Calculated properties

When a single O atom inserted into amorphous Ta₄N₅ (single-cell value without ZPE, topmost saddle of the optimal percolation path, neighbors Ta (1.96 Å), Ta (1.96 Å), Ta (2.07 Å)) is calculated with r2SCAN (remark: not checked against measurements; a most stable site has a host atom moved to another place, and a lower one may have been missed; for H in metallic glasses such barriers are mostly above the measured ones; a learned potential made the glass), the activation energy for diffusion Q_d is 3.37 eV. When a single B atom inserted into amorphous Ti₆₀Ni₄₀ (in one cell, at the highest saddle of the easiest endless path, with nearby atoms Ni 1.90, Ni 1.92, Ti 2.19, Ti 2.31, Ti 2.40, Ti 2.41 Å away, without zero-point energy) is calculated with RPBE on rescaled r²SCAN geometries (remark: not checked against measurements; a site's energy may be too low, if the glass itself settled; a most stable site has a host atom moved to another place, and a lower one may have been missed; a learned potential made the glass), the activation energy for diffusion Q_d is 1.56 eV. When a single Ar atom inserted into amorphous Ru₅₀Ta₅₀ (in one cell, at the highest saddle of the easiest endless path, with nearby atoms Ru 2.32, Ta 2.34, Ru 2.39, Ta 2.70 Å away, without zero-point energy) is calculated with r2SCAN (remark: not checked against measurements; a most stable site has a host atom moved to another place, and a lower one may have been missed; for H in metallic glasses such barriers are mostly above the measured ones; a learned potential made the glass), the activation energy for diffusion Q_d is 2.60 eV. We ran PBEsol on rescaled r²SCAN geometries on a single Cl atom inserted into amorphous W₆₄B₂₀N₁₆ (in one cell, at the highest saddle of the easiest endless path, with nearby atoms W 2.22, W 2.27, W 2.31, W 2.44, N 2.53, N 2.55, W 2.57 Å away, without zero-point energy) (remark: not checked against measurements; a most stable site has a host atom moved to another place, and a lower one may have been missed; an unconverged hop may be higher; for H in metallic glasses such barriers are mostly above the measured ones; a learned potential made the glass) and found that its activation energy for diffusion Q_d is 4.86 eV. When a single Br atom inserted into amorphous W₂N (mean across simulation boxes, uncorrected for zero-point motion) is calculated with r2SCAN (remark: not checked against measurements; a site's energy may be too low, if the glass itself settled; the glass itself settled at a saddle, which makes this unsure; a most stable site has a host atom moved to another place, and a lower one may have been missed; an unconverged hop may be higher; leaves out a cell with no converged saddle; for H in metallic glasses such barriers are mostly above the measured ones; a learned potential made the glass), the activation energy for diffusion Q_d is 4.64 eV. We ran r2SCAN on a single O atom inserted into amorphous ZrB₂ (mean across simulation boxes, uncorrected for zero-point motion) (remark: not checked against measurements; a most stable site has a host atom moved to another place, and a lower one may have been missed; a cell of the glass isn't fully settled; the settled glass's own saddles weren't calculated, which makes the barrier unsure; for H in metallic glasses such barriers are mostly above the measured ones; a learned potential made the glass) and found that its activation energy for diffusion Q_d is 2.89 eV. When a single O atom inserted into amorphous Ta₃₆Si₁₄N₅₀ (single configuration, highest saddle point along the easiest infinite (percolating) pathway, Si/Ta/Ta neighbours at 1.67/2.02/2.08 Å, no zero-point correction) is calculated with RPBE on rescaled r²SCAN geometries (remark: not checked against measurements; a most stable site has a host atom moved to another place, and a lower one may have been missed; one hop may have a higher saddle; the chain of hops may not join up in DFT; for H in metallic glasses such barriers are mostly above the measured ones; a learned potential made the glass), the activation energy for diffusion Q_d is 2.39 eV. When a single Cl atom inserted into amorphous Ti₃₅Al₁₅N₅₀ (mean across simulation boxes, uncorrected for zero-point motion) is calculated with r2SCAN (remark: not checked against measurements; the glass itself settled at a site, which makes this unsure; the glass itself settled at a saddle, which makes this unsure; a cell of the glass isn't fully settled; the settled glass's own saddles weren't calculated, which makes the barrier unsure; a most stable site has a host atom moved to another place, and a lower one may have been missed; one hop may have a higher saddle; an unconverged hop may be higher; leaves out a cell with no converged saddle; for H in metallic glasses such barriers are mostly above the measured ones; a learned potential made the glass), the activation energy for diffusion Q_d is 4.14 eV. We ran r2SCAN on a single F atom inserted into amorphous Ir₄₅Ta₅₅ (one cell, highest saddle on the easiest endless route, nearby Ta at 2.03, 2.12, 2.15, 2.40 Å, excluding ZPE) (remark: not checked against measurements; a site's energy may be too low, if the glass itself settled; a most stable site has a host atom moved to another place, and a lower one may have been missed; for H in metallic glasses such barriers are mostly above the measured ones; a learned potential made the glass) and found that its activation energy for diffusion Q_d is 2.27 eV.